r2SCAN meta-GGA predicts that CoPdGe$_2$ (cobalt palladium germanide) (Pmc2$_1$) has a cell volume per atom of 14.5 Å³ per atom. r2SCAN meta-GGA predicts that SrRuVO$_5$ (strontium ruthenium vanadium oxide) (C2/c) has a cell volume per atom of 13.1 Å³ per atom. r2SCAN+rVV10 predicts that Br$_6$GeRb$_2$ (P$\bar{3}$m1) has a cell volume per atom of 31.6 Å³ per atom. r2SCAN meta-GGA predicts that RbKGdTaO5 (P4/nmm) has a cell volume per atom of 16.6 Å³ per atom.